Simulation summary

Task: estimate the RPBE result for the (100) surface plane of Pt5Se8 (space group F-43m) (remark: on (100), next to Pt and Se).
Answer: E_ads(dissociated H2, adjacent fragments, RPBE) 0.63 eV

Q: What does r2SCAN meta-GGA give for C2NZr6 (space group P42/mnm)?
A: The density ρ is 6.42 g cm⁻³, the formation energy with respect to competing phases is 52 meV atom⁻¹, the cohesive energy is 6.94 eV/atom and the N(EF) is 0.65 per eV per atom.

Task: estimate the r2SCAN meta-GGA result for Cu3Ga5Lu2 (space group P-4m2).
Answer: density ρ 8.83 g cm⁻³, formation energy with respect to competing phases 30 meV atom⁻¹, cohesive energy 3.88 eV/atom and N(EF) 0.31 per eV per atom

Q: What does r2SCAN meta-GGA give for CsSe3Te (space group P21/c)?
A: The electronic part of the relative permittivity at the r²SCAN level is 8.44.